Calculated properties

DFT (r2SCAN) gives monoclinic AlMgSiP3 in #8 a ΔEf of -0.56 eV atom⁻¹.
r²SCAN+rVV10 predicts that NaCaTmS3 in Imm2 (remark: 4f moments left out) has a magnetic moment per atom of 0.00 μ_B/atom.